With PBEsol, we obtain for ScGa2AlS6 (R3) an E$_{f}$ of -1.01 eV atom⁻¹.
Calculations on Ir1 Ni1 Si4 (P4/mmm, No. 123) with LDA yield an E$_{f}$ of -0.50 eV atom⁻¹.
With PET-OMat-S (machine-learned potential), we obtain for CuFeSe2 (P-42m) (remark: not the ground state) an E$_{f}$ of -0.13 eV atom⁻¹.
Calculations on O8 Si2 Ti1 Zr1 (I$\bar{4}$m2, No. 119) with SevenNet-0 (machine-learned potential) yield an E$_{f}$ of -2.94 eV atom⁻¹.
With PBE+D3(BJ), we obtain for Ga1 Ta1 Te4 (P2/m, No. 10) an E$_{f}$ of -0.19 eV atom⁻¹.
With revPBE, we obtain for FeCo2Ni (P4mm) (remark: doubtful: it includes the strain energy of another functional's geometry) an E$_{f}$ of -0.01 eV atom⁻¹.
With r2SCAN, we obtain for Zr10AlPb6Sn (P-31m) an E$_{f}$ of -0.47 eV atom⁻¹.
Calculations on F6 Mn1 Tl3 (R$\bar{3}$, No. 148) with PBE+U yield an E$_{f}$ of -2.34 eV atom⁻¹.